PbCd4Se5 in No. 139 by PET-MAD-S 1.6 (machine-learned potential) => formation energy -0.64 eV/atom
NaLiV3O7 in No. 69 by r²SCAN => largest spin moment on one atom 0.940 μB
Ca2ScBiSn2O9 in No. 65 by MACE-MPA-0 (machine-learned potential) => volume 13.6 Å³/atom
H4MnO2Cl2 in No. 12, uniaxial ε_[001] = +3%, ε⊥ = 0 by HSE06 (remark: not the ground state) => magnetic moment 0.56 μB/atom
MgZn5Se2Te4 in No. 156 by PBEsol0 => calculated smallest direct gap 2.269 eV
Pd2AuCuSn4 in No. 149 by MACE-MPA-0 (machine-learned potential) => shear modulus (Hill average) 21.31 GPa, Young's modulus (Hill average) 58.79 GPa, highest zone-centre vibration of the computed cell 201.9 cm⁻¹, energy relative to the P-3m1 order 8.095 meV/atom, Poisson's ratio (Hill average) 0.379, longitudinal speed of sound in a polycrystal 3.437 km/s
hexagonal close-packed aluminium, [0001]–[11-20] shear strain: +5.4% by HSE06 => density of states within about 0.2 eV of the Fermi level 0.355 states/eV per atom, mean Fermi velocity 16.25 10⁵ m/s
VMnFeMg in No. 131 by GGA-PBEsol (remark: doubtful) => volume 12.6 Å³/atom
Nb4Al2CN in No. 162 by GGA-PBEsol => formation energy -0.73 eV/atom
PbCdTe2 in No. 160 by r²SCAN => volume 41.0 Å³/atom
Fe2NiB2 in No. 127 by r²SCAN (remark: doubtful) => lowest optical phonon at the zone centre (negative if imaginary) 174.4 cm⁻¹
Mg2Ga2S5 in No. 164, (0001)-plane biaxial strain: -2% by sX-LDA => calculated smallest direct gap 2.285 eV, energy relative to the unstrained cell 8.921 meV/atom, mean in-plane stress, positive in tension -3.538 GPa
Ru7Si2O12 in No. 15 by r²SCAN => mean distance from the Ru site to its first shell of neighbours 2.140 Å
Pt2Ni3In4 in P3m1 by GGA-PBEsol => bulk modulus 128 GPa
Ba4Sn2Sb5 in P2/m by HISS => density of states within about 0.4 eV of the Fermi level 0.310 states/eV per atom
Sc2NbB6 in No. 191 by WC (remark: doubtful: it includes the strain energy of another functional's geometry) => formation energy -1.01 eV/atom